Formula & Case & Method & Remark & Isotropic part of the ¹³⁹La hyperfine tensor [MHz] & Anisotropic ¹³⁹La hyperfine coupling constant b (A∥ = a + 2b) [MHz] \\
\hline
A-La2O3 & (Sr(La) + Y(La)) complex, charge 0, spin 1/2, about C1 symmetry, nucleus: La with 7 O at 2.32 to 2.85 Å, 2.85 Å from the atom with the most spin & DD-PBE0 on HSE06 geometries & a lower, rearranged state exists; the isotropic part lacks core polarization & -1.74 & 10.7 \\